Compound; Space group; System; Theory; Remark; γ_surf [J/m2]
3C-aluminum nitride; -; (110) face, 4.6 Å thick; PET-OMat-S (machine-learned potential); -; 2.35
WNbO4; Cmmm, #65; (010) face, 10.6 Å thick; PBEsol; -; 1.32
beta-Li2SO4; P21/c; (001) surface, 7.9 Å film; PBE; -; 0.26
Ni3Fe; I4/mmm; (100) surface, 5.2 Å film; PET-OMat-S (machine-learned potential); -; 2.47
fergusonite yttrium niobate; C2/c, #15; (010) face, 10.9 Å thick; MACE-MPA-0 (machine-learned potential); -; 0.99
Ga2AsSb; P3m1, #156; (11-20) face, 6.3 Å thick; r2SCAN+D3(BJ)-ATM; -; 0.63
epsilon-dititanium nitride; P4_2/mnm, #136; (001) face, 4.5 Å thick; PBEsol; -; 2.91
WMo2; P-3m1; (10-10) surface, 15.3 Å film; PBE; doubtful: it includes the strain energy of another functional's geometry; 2.99